Rb2BaPb2UO9 (P-3m1); the learned potential PET-OMATPES, at its own relaxed structure and not DFT's; MLIP-relaxed volume: 15.79 Å³/atom; MLIP formation energy (MLIP-relaxed structures): -2.168 eV atom⁻¹; MLIP energy above competing phases (MLIP-relaxed structures): 15 meV/atom